Computed values

niobium cluster (n = 5) on a bare RuAl(110) substrate, unreacted with the surface / DFT-PBEsol (remark: the same calculation in r2SCAN+rVV10 missed its lab check) / heaped or upright minus flat-lying energy difference: 1.14 eV
monolayer MoSe2 with an adsorbed Mn_3 cluster, unreacted with the surface / r²SCAN+rVV10 (remark: this method missed its lab check; rests on an intact structure that is metastable against reacting with the surface) / heaped or upright minus flat-lying energy difference: 0.10 eV